First-principles data

compound & symmetry & case & functional & remark & result \\
\hline
amorphous InGaZnO$_4$ & - & O atom (neighbours Ga at 1.94 Å (which has 5 O), In at 2.08 Å (6 O), Zn at 2.12 Å (5 O), In at 2.39 Å (6 O); 2.18 Å from the defect) at an O vacancy (charge +2; the missing O was bonded to 1 In and 3 Zn; nearest metals Zn at 2.0 Å, Zn at 2.1 Å, In at 2.3 Å, Zn at 2.6 Å and In at 3.2 Å) & LAK ΔSCF on r²SCAN geometries & not checked against measurements; a learned potential made the glass; without the cell's charged background, about 0.2 eV higher per unit of positive charge & O 1s XPS binding energy shift vs. the mean over O atoms in the defect-free film 0.14 eV \\
α-quartz silica & P3$_2$21 & oxygen self-interstitial (O$_{i}$), charge 0, atom: O with 1 O at 1.48 Å and 1 Si at 1.66 Å, part of the defect & r²SCAN ΔSCF & such values missed their lab check & O 1s core-electron binding energy shift (ΔCEBE) relative to the pristine lattice 0.85 eV; O 1s initial-state CLS vs. defect-free bulk 1.37 eV; core-hole screening component of the oxygen 1s XPS chemical shift vs. the defect-free crystal -0.52 eV \\